First-principles data

compound & space group & case & functional & remark & result \\
\hline
Sr2GeO4 & Fddd & (010) surface plane, thickness t = 5.2 Å & hybrid DFT (HSE06) & - & calculated direct band gap 4.294 eV \\
La-Y-Mn-Al compound LaYMn2Al6 & Fm-3m & - & hybrid DFT (HSE06) & doubtful: it includes the strain energy of another functional's geometry & mixing enthalpy with respect to Pm-3m LaMnAl3 and Pm-3m YMnAl3 3.328 meV/atom \\
Mg-Pt-Pd compound MgPt6Pd & Fm-3m & neutral Pt-on-Pd antisite defect, 32-atom supercell, referenced to the pure elements & hybrid DFT (HSE06) & doubtful: it includes the strain energy of another functional's geometry & defect formation energy 0.0 eV \\
Pd-Zn-Al compound Pd5Zn2Al & I4/mmm & (100) surface plane, thickness t = 10.0 Å & DFT (r2SCAN) & - & γ_surf 1.5 J/m² \\
Sc-Zr-Al compound Sc2ZrAl6 & P6/mmm & (10-10) surface plane, thickness t = 6.6 Å & hybrid DFT (HSE06) & - & D(E) averaged from about 0.2 eV below to about 0.2 eV above EF 0.367 states/eV per atom \\
hafnium nitride Hf5N4 & R-3m & - & HSE03 & - & D(E) averaged from about 0.4 eV below to about 0.4 eV above EF 0.376 states/eV per atom \\
W-Nb-Mo-Pt compound W6Nb3Mo3Pt4 & Fmm2 & - & DFT (PBEsol) & - & formation energy from the elements -0.1 eV atom⁻¹ \\
Sc-Pt-Sn compound ScPtSn & P6_3mc & (10-10) surface plane, thickness t = 7.8 Å & r2SCAN+SOC & - & electron work function 4.8 eV \\